Simulation summary

crystal & space group & system & theory & result \\
\hline
BeGa$_2$SiN$_4$ & I$\bar{4}$ & - & r²SCAN & volume 9.8 Å³/atom \\
ordered Ge$_{0.875}$Si$_{0.125}$O$_2$ & Fmmm & - & r²SCAN & bulk modulus K 259 GPa \\
Hf$_2$Sn & Pnma & neutral point defect V$_{Hf}$, Hf-rich & r²SCAN & energy of formation 1.82 eV \\
MnRh2Ga2Al2 & R-3m & - & r²SCAN & volume 14.8 Å³/atom \\